First-principles data

r2SCAN-D4/SMD//B3LYP-D4 predicts that the reaction of HCl with the aluminum silicate model compound Al(OH)2(H2O)-OSi(OH)3 to break the Al–O bond under aqueous conditions (3 additional explicit water molecules, 1 M preassociated etchant, incoming ligand binds to the metal first) (remark: this method missed its lab check; the change with temperature is unreliable; the metal has fewer neighbors than in many solids, so may react far more easily than its film; the metal may hold too few waters; ωB97M-V's barriers on metals are below measured ones; forms with a further bridge, which can be much lower, were left out) has a base-10 logarithm of the per-bond Eyring rate in s⁻¹ at 80 °C and a pre-associated etchant concentration of 1 mol L⁻¹ of 4.3.
ωB97M-V/C-PCM//B3LYP-D4 gives the aqueous cleavage of the Si-O bond of SiF3-OAl(OH)3⁻ (a cluster model of a silicate of Al) by F⁻ (1 M etchant, 3 more waters treated explicitly, associative channel) (remark: this method missed its lab check; the change with temperature is unreliable; continuum solvation is poor at so high a charge; the metal has fewer neighbors than in many solids, so may react far more easily than its film; the metal may hold too few waters; forms with a further bridge, which can be much lower, were left out) a log10 of the reaction rate per bond in 1/s from the Eyring equation at 80 °C with 1 M etchant of 4.1.
PBE0-D3(BJ)/SMD//B3LYP-D4 gives NH3-assisted hydrolysis of the Ge–Ge bond in the germanium cluster model GeH(GeH3)(OH)-GeH3 in aqueous solution (1 M etchant, 3 more waters treated explicitly, associative channel) (remark: this method missed its lab check; the change with temperature is unreliable; ωB97M-V's barriers for Ge and SiGe are far above those from measured etch rates) a log10 of the reaction rate per bond in 1/s from the Eyring equation at 80 °C with 1 M etchant of -4.6.
LC-ωPBE-D3(BJ)/SMD//B3LYP-D4 predicts that the aqueous cleavage of the Ge-Ge bond of GeH2(GeH3)-GeH3 (a cluster model of germanium) by HF (no further explicit waters, etchant at 1 mol/L, direct path with no adduct) (remark: this method missed its lab check; the change with temperature is unreliable; ωB97M-V's barriers for Ge and SiGe are far above those from measured etch rates) has a log10 of the reaction rate per bond in 1/s from the Eyring equation at 80 °C with 1 M etchant of -16.9.